DFT results

## 1T-titanium ditelluride, at a pressure of 4 GPa
PBE+D3(BJ) results
unit-cell parameter a: 3.611 angstrom
c: 6.192 angstrom
volumetric mass density: 7.198 g cm⁻³
mean nearest-neighbour distance: 2.713 angstrom
shortest bond length from Te to its first coordination sphere: 2.713 angstrom
maximum first-shell bond length around tellurium: 2.713 angstrom
observed: TiTe2 (P-3m1) at ambient pressure: density = 6.24 g/cm³; TiTe2 (octahedral coordination, P-3m1) at ambient pressure: a = 3.766, c = 6.491 Å

## C11b tungsten disilicide
GGA-PBEsol results
unit-cell parameter a: 3.204 angstrom
c: 7.820 angstrom
volumetric mass density: 9.930 g cm⁻³
mean nearest-neighbour distance: 2.596 angstrom
shortest bond length from W to its first coordination sphere: 2.609 angstrom
maximum first-shell bond length around tungsten: 2.615 angstrom
observed: a = 3.21, c = 7.829 Å (tetragonal), density = 9870 kg/m³, or 9.87 g/cm³ (C11b)